When vacancy-mediated migration of Bi in vanadium nitride [P-6m2, no. 187] (substitutional on the N site, paired with a N vacancy, chemical potentials limited by the elemental phases or spontaneous vacancy formation, competing compounds neglected) is calculated with PBEsol on r²SCAN geometries (remark: the same calculation in r2SCAN missed its lab check; a structure wasn't relaxed in its final electronic state; an upper bound; diffusion in real samples may be far faster), the activation energy of diffusion with equilibrium vacancies, V-rich is 4.56 eV and the activation energy of diffusion with equilibrium vacancies, N-rich is 7.32 eV.

When Co migration by the vacancy mechanism in RhAl [Pm-3m] (on Rh's site, paired with a vacancy of Rh, rich limits set by the pure elements or spontaneous vacancies, ignoring other compounds) is calculated with r²SCAN (remark: this method missed its lab check; an upper bound; diffusion in real samples may be far faster), the activation energy of diffusion with equilibrium vacancies, Rh-rich is 5.40 eV and the activation energy of diffusion with equilibrium vacancies, Al-rich is 3.62 eV.

We ran r²SCAN on vacancy-mediated migration of Y in aluminum [Fm-3m, no. 225] (substitutional on the Al site, paired with V_Al) (remark: this method missed its lab check on differences between solutes) and found that its intrinsic diffusion activation energy (equilibrium vacancies) is 1.15 eV and its Ea for diffusion at constant cv is 0.42 eV.